Calculated properties

DD-PBE0 predicts that a S<sub>F</sub> center (site 2 of 3) in FrY<sub>2</sub>F<sub>7</sub> [#65] (1 in 21) has a computed highest occupied to lowest unoccupied eigenvalue gap of 4.910 eV, a total magnetic moment per cell of 1 Bohr magnetons and a maximum site-projected spin moment of 0.758 Bohr magnetons.
LAK predicts that a C<sub>i</sub><sup>0</sup> center in ScMo<sub>2</sub>Al<sub>4</sub> [#139] (28-atom cell, from the pure elements) (remark: doubtful: it includes the strain energy of another functional's geometry) has a ΔE<sub>f</sub> of 1.62 eV.
PET-OMat-S (machine-learned potential) gives a V<sub>Co</sub><sup>0</sup> center (next to 3 Ga and 6 Hf) in Hf<sub>3</sub>Co<sub>2</sub>Ga<sub>4</sub> [#143] (27-atom cell, from the pure elements) a ΔE<sub>f</sub> of 1.69 eV.
rVV10 predicts that WMoS2Te2 [Pm] has a directionally averaged hole effective mass (harmonic mean) of 1.131 m_e.
GGA-PBEsol predicts that Pd<sub>4</sub>SnPb [#31] has a heat of formation of -0.40 eV per atom.
EAM (force field) predicts that the (100) facet of Ti<sub>4</sub>CoCu<sub>3</sub> [#107] (10.7 Å film) has a specific surface energy of 1.55 J m-2.
HSE gives a Ga<sub>Ge</sub> center in TiMnCoGe [#216] (1 in 8) (remark: doubtful) a total magnetic moment per cell of 0.250 Bohr magnetons and a maximum site-projected spin moment of 0.045 Bohr magnetons.
MACE-MPA-0 (machine-learned potential) predicts that a Hf<sub>Ta</sub> center (site 1 of 2) in Ta<sub>3</sub>Mo<sub>13</sub> [#38] (1 in 6) has a ΔE<sub>sub</sub> of 0.22 eV.